DFT results

VAu [P4/nmm, No. 129], Au_V^×, 32-atom cell, V-rich by PBEsol -> energy of formation 0.28 eV
Zr2CoPt3Si4 [P-4m2, No. 115], V_Si^× (site 2 of 3), 40-atom cell, from the pure elements by r2SCAN (remark: doubtful: it includes the strain energy of another functional's geometry) -> energy of formation 1.74 eV